DFT results

DFT-r2SCAN run on triclinic CaMg₇Cd₈Te₄Se₁₂ (131) surface in P1, triclinic finished: surface energy = 0.41 J/m²
DFT-r2SCAN run on orthorhombic MgPtIn (210) surface in Pnma, orthorhombic finished: surface energy = 0.92 J/m²
DFT-r2SCAN run on orthorhombic V₂₀FeSi₄C₇ (100) surface in Cmm2, orthorhombic finished: surface energy = 2.84 J/m²
r2SCAN+rVV10 run on tetragonal RbCuO (001) surface in I4/mmm, tetragonal finished: surface energy = 0.40 J/m²
DFT-r2SCAN run on Pb16Zn4HfTi3Nb8O48 in Cm, (110) surface (remark: perhaps lowered by a distortion) finished: surface energy = 0.98 J/m²
DFT-r2SCAN run on Nb6Si5 in Ibam, (251) surface finished: surface energy = 2.21 J/m²
DFT-r2SCAN run on tetragonal FeCoPt₂ (111) surface in P4/mmm, tetragonal finished: surface energy = 1.96 J/m²
DFT-r2SCAN run on W3Al in Pm-3n, (310) surface finished: surface energy = 3.30 J/m²
DFT-r2SCAN run on Ti4BN2 in Cmcm, (001) surface finished: surface energy = 2.68 J/m²
DFT-r2SCAN run on monoclinic Ba₂Hf₃O₈ (31-1) surface in C2/m, monoclinic finished: surface energy = 0.73 J/m²
r2SCAN+rVV10 run on NaIrSe2 in P-3m1, (10-13) surface finished: surface energy = 0.83 J/m²
DFT-r2SCAN run on Ti2FeCoSb2 in R3m, (11-23) surface finished: surface energy = 1.79 J/m²
DFT-r2SCAN run on In2BiP in I-42d, (110) surface finished: surface energy = 0.46 J/m²
DFT-r2SCAN run on orthorhombic V₅SiC₂ (001) surface in Cmcm, orthorhombic finished: surface energy = 2.69 J/m²
DFT-r2SCAN run on rhombohedral W₆Mo (11-20) surface in R-3, rhombohedral finished: surface energy = 3.64 J/m²
DFT-r2SCAN run on monoclinic Sc₅Co₂ (30-1) surface in C2/c, monoclinic, treated as non-magnetic finished: surface energy = 1.37 J/m²
DFT-r2SCAN run on hexagonal BaPdZn (10-13) surface in P6₃/mmc, hexagonal finished: surface energy = 0.67 J/m²
DFT-r2SCAN run on FeGa in R-3m, (10-11) surface finished: surface energy = 1.47 J/m²
DFT-r2SCAN run on Mg2Pt3B in P4332, (110) surface finished: surface energy = 1.11 J/m²
DFT-r2SCAN run on cubic Ir₇In (211) surface in Fm-3m, cubic finished: surface energy = 2.41 J/m²
DFT-r2SCAN run on cubic Sr₃Au₄Al₄ (411) surface in I-43m, cubic finished: surface energy = 0.94 J/m²
DFT-r2SCAN run on tetragonal Ni₆SiS₂ (001) surface in I4mm, tetragonal finished: surface energy = 0.48 J/m²
r2SCAN+U run on rhombohedral MgNi₄O₈ (0001) surface in R-3m, rhombohedral (remark: may be polar) finished: surface energy = 1.34 J/m²
DFT-r2SCAN run on orthorhombic NdMg₅Ni (131) surface in Cmcm, orthorhombic, treated as non-magnetic finished: surface energy = 0.94 J/m²